crystal, system, functional, remark, result
"H adsorbed on clean Si(111)-2×2 (adatom and rest-atom structure), 5.2 atoms/nm²", "reaction 1/2 H2(g) → H(surface), 1.53 nm² cell", rev-vdW-DF2//r²SCAN+rVV10, "r2SCAN+rVV10 missed its lab check on metals; a rebuilt layer, which a real surface needn't reach", "coverage-averaged reaction energy, 0 → this coverage -0.83 eV; average ΔE of reaction over the coverage range from 3.9 per nm² to the present coverage -1.05 eV"
"initially bare Cu(110), after adsorbing 1.4 Cl per nm²", "reaction HCl(g) → Cl(surface) + 1/2 H2(g), 0.72 nm² cell", RPBE//r²SCAN+rVV10, r2SCAN+rVV10 missed its lab check, "coverage-averaged reaction energy, 0 → this coverage -0.93 eV"
Al(110) + 13.3 Br/nm² (adsorbed on the bare surface), "reaction 1/2 Br2(g) → Br(surface), 0.90 nm² cell", r²SCAN+rVV10, "this method missed its lab check; a rebuilt layer, which a real surface needn't reach", "coverage-averaged reaction energy, 0 → this coverage -1.99 eV; average ΔE of reaction over the coverage range from 8.9 per nm² to the present coverage -1.84 eV"